Computed values

Formula  System  Method  H-Al bond distance at the defect in the 64-site cell with one k-point [angstrom]
zincblende AlAs  H_i-V_As associate, +2 charge state, C_3v configuration  HSE06 at r²SCAN's lattice  1.659